First-principles data

formula	system	method	remark	transition level above valence band of amorphous InGaZnO4 (+1/-1) [eV]
interstitial hydrogen near the interface between amorphous HfO$_2$ and the underlying amorphous InGaZnO$_4$	depth of 3.7 Å in amorphous HfO$_2$ from interface 2, 1 O neighbor(s) in charge state +1, 2 Hf neighbor(s) in charge state -1	TASK	one site in one model; one charge is only metastable; its depth differs with its charge; the same calculation in HSE06 missed its lab check	3.08